{"compound": "the aqueous cleavage of the Ge-O bond of GeCl2(OH)-OGeH3 (a cluster model of GeO2) by HF2⁻", "system": "3 further explicit waters, etchant at 1 mol/L, associative path", "method": "PBE0-D3(BJ)/SMD//B3LYP-D4", "remark": "this method missed its lab check; the change with temperature is unreliable", "log10(k_Eyring/s⁻¹) per bond at 80 °C with 1 mol/L etchant": 5.3}
{"compound": "amorphous SiO2 slab with 4.1 Si-bound CH3 groups per nm² of surface", "system": "etch step (*O)2Si(CH3)2 + HCl(g) → (*O)SiCl(CH3)2 + *OH (HCl breaking the Si-O back bond), at the Si that starts bonded to O at 1.64, O at 1.65, C at 1.84 and C at 1.85 Å, whose 1.65 Å bond breaks, 1.45 nm² cell", "method": "r2SCAN+rVV10", "remark": "one patch of a glass that a learned potential made; one site of one small amorphous model; so low a frequency is only rough", "lower bound on the imaginary frequency of the transition state [1/cm]": 83}
{"compound": "H-covered Si(001)-2×1", "system": "reaction H(g) + H* → H2(g) (abstraction by a radical) at a surface Si atom, 2.36 nm² cell", "method": "ωB97M-V//r2SCAN+rVV10", "remark": "not checked against measurements", "reaction energy from separated reactants to separated products [eV]": -0.99, "E(adsorbed products) − E(separated reactants), before desorption [eV]": -1.02, "desorption energy of the gaseous product [eV]": 0.03}
{"compound": "reaction Ru(acac)3* → Ru(CH3C(O)CC(CH3)O)(acac)2* + H* on Al-terminated RuAl(100) precovered with 1.2 acac per nm²", "system": "1.61 nm² cell, acac: acetylacetonate", "method": "harmonic transition-state theory on rev-vdW-DF2", "remark": "this method missed its lab check on clean surfaces' barriers; the barrier may be too high, as the path starts above the reactants' lowest state; any barrier to entering the layer is left out; may be too fast, as any rise to the separated fragments isn't counted", "common logarithm of the reaction probability per surface collision from the gas phase at 300 °C, layer blocking not included": 0.0}
{"compound": "δ-Ni5Ga3", "system": "(010) top surface, current in that plane and perpendicular to [001], single crystal with fully diffuse surfaces, with the a axis shorter than b", "method": "r2SCAN + a Boltzmann size-effect model", "remark": "not checked against measurements; its bulk resistivity comes from a calculation that missed its lab check", "line resistivity at 295 K (5 nm CD, aspect ratio 1) [μΩ-cm]": 36.1, "line resistivity at 295 K (10 nm CD, aspect ratio 1) [μΩ-cm]": 23.7, "line resistivity at 295 K (20 nm CD, aspect ratio 1) [μΩ-cm]": 17.3}
{"compound": "pristine NiAl (110) facet", "system": "S atom (in F3S; bonded to 3 F, and to Ni of the surface) of reacted SF6 (split into F3S (on Ni) and 3 × F (on Al)), coverage 1.08 per nm²", "method": "r2SCAN+rVV10", "remark": "other products may be lower", "shortest S–F bond length [Å]": 1.57, "longest S–F bond [Å]": 1.58, "length of the S-Ni bond to the substrate [Å]": 1.96, "height along the surface normal, measured from the adsorbate-free slab's topmost heavy atom [Å]": 2.0}
{"compound": "Mo on the Ti sublattice at the (011) twin in C54 TiSi2", "system": "0.88 solute atoms per nm², with a the shortest axis and c the longest", "method": "RPBE", "remark": "not checked against measurements; the solute's site lies off the boundary plane", "lowest segregation energy relative to the same kind of site in bulk TiSi2 (negative if bound) [eV]": 0.06}
{"compound": "unsupported 2-cation-layer HfO2 (-111) slab cleaved from the monoclinic P21/c phase", "system": "with 4 × (O replaced by 2 F) on each face per 44 Å² cell", "method": "one-shot HSE06 on r2SCAN+rVV10 orbitals and geometries", "remark": "not checked against measurements; it may have no barrier to the lower form; only metastable", "surface energy σ (mean of both faces, relative to the crystal and free HF and H2O at 0 K) [J/m²]": -0.8, "E_form referenced to monoclinic P21/c bulk and free molecular HF and H2O at 0 K [meV per cation]": -549.9, "ΔE_rxn per O exchanged for 2 F (clean-slab reference, HF consumed, H2O formed, negative if favored) [eV]": -1.296, "change in ionization potential relative to the bare film (from the bulk VBM, averaged over both surfaces) [eV]": 3.00}
{"compound": "CuAu-I ordered In0.5Ga0.5As", "system": "C dopant on an As site next to H in an interstitial position (C_As–H_i), In and Ga in alternate (001) planes (the real alloy is mostly random), charge 0, atom: C with 1 H at 1.11 Å, 1 Ga at 2.00 Å and 2 In at 2.22 to 2.23 Å, part of the defect", "method": "r2SCAN ΔSCF", "remark": "such values missed their lab check; one k-point can split like atoms by about 0.3 eV", "C 1s core-level binding energy shift relative to substitutional C on the As site in charge state -1 [eV]": 0.11, "C 1s initial-state CLS vs. C_As (q = -1) [eV]": -0.18, "final-state relaxation contribution to the C 1s BE shift (reference: C on the As sublattice at charge -1) [eV]": 0.29}
{"compound": "α-AlF3(01-12), five-coordinated site", "system": "ligand transfer F* + SiCl2(CH3)2 → Cl* + SiFCl(CH3)2, which hands Cl to a top Al atom (originally bonded to 5 F), 1.92 nm² cell", "method": "r2SCAN+rVV10", "remark": "this method missed its lab check on barriers", "activation energy Ea, referenced to the adsorbed state [eV]": 0.32, "energy of the transition state relative to the isolated reactants [eV]": -0.70, "reverse activation energy from the adsorbed products [eV]": 0.50}
{"compound": "glassy InGaZnO4", "system": "O atom (bonded to 1 In, 1 Ga and 2 Zn; 2.96 Å from the defect) at interstitial H (charge +1; as a hydroxyl; nearest metals Zn at 2.4 Å, Zn at 2.5 Å, Zn at 2.5 Å, In at 2.7 Å and Ga at 2.9 Å)", "method": "DFT (r2SCAN)", "remark": "such values missed their lab check; a learned potential made the glass", "C_Q(¹⁷O) [MHz]": 3.18, "EFG asymmetry parameter η": 0.70}
{"compound": "CHCC adsorbed on the Rh(211) surface", "method": "rev-vdW-DF2", "smallest bond length between C of the adsorbate and Rh of the surface [Å]": 1.98, "largest C-C bond length inside the adsorbate [Å]": 1.37, "internal C-H bond length of the adsorbate [Å]": 1.09}